Computed values

amorphous InGaZnO4, O atom (bonded to 1 In, 1 Ga and 2 Zn; 2.47 Å from the defect) at an O vacancy holding one H (charge -1; as H on metal; the missing O was bonded to 3 In and 1 Zn; nearest metals Zn at 1.7 Å, In at 2.0 Å, In at 2.3 Å, In at 2.3 Å and Zn at 3.0 Å) | HSE06 on r²SCAN geometries (remark: such values missed their lab check; a learned potential made the glass; it may ionize in a larger cell; metals trap two of the electrons, and in HSE06 such forms are almost never as stable as charge +1) | C_Q(¹⁷O): 4.10 MHz
SiOCH, modeled as methylated amorphous SiO2 with 2.8 Si-CH3 and 1.4 OH per nm², reaction [C2H3O2]* + Ru(cymene)(chd) → [C2H3O2]Ru(cymene)* + chd (Ru(cymene)(chd) = (1,3-cyclohexadiene)(p-cymene)ruthenium) at a full inhibitor layer of acetic acid (bound by AcOH + OH* → C2H3O2* + H2O; 0.7 per nm²), 1.45 nm² cell | ωB97M-V//r²SCAN+rVV10 (remark: not checked against measurements; one patch of a glass that a learned potential made; the slab may have a lower form) | ΔE, separated reactants → separated products: 2.03 eV